DFT results

| compound | symmetry | case | method | work function φ [eV] |
|---|---|---|---|---|
| B19 TiAu | Pmma | (110) surface, 4.9 Å film | DFT-PBEsol | 4.70 |
| WAs(110) | I4_1md, No. 109 | 3.5-Å-thick slab | AM05 | 4.35 |
| β-WP2(010) | - | 22.3-Å-thick slab | DFT-PBEsol | 4.95 |
| PtAl | P4/mmm | (110) surface, 18.1 Å film | DFT (LDA) | 4.95 |
| W3GeSi5(010) | Cm, No. 8 | 4.6-Å-thick slab | DFT-PBE | 4.42 |
| MoSiC2(11-20) | R3m, No. 160 | 9.3-Å-thick slab | RPBE | 4.43 |
| WMoSi4 | Cmmm | (100) surface, 9.1 Å film | DFT-PBE | 4.29 |
| Co3Cu2 | Immm | (001) surface, 6.3 Å film | DFT-PBE | 4.45 |
| Nb4CN(010) | P2_1/m, No. 11 | 6.2-Å-thick slab | DFT-r2SCAN | 3.43 |
| α-Ta2C | P-3m1 | (10-10) surface, 13.5 Å film | DFT-PBE | 3.68 |
| TiH2 | - | film, in (111) orientation,, with a thickness of about 10 Å | DFT-PBEsol | 4.25 |
| TaTiSi4(010) | Amm2, No. 38 | 5.3-Å-thick slab | DFT-PBE | 4.71 |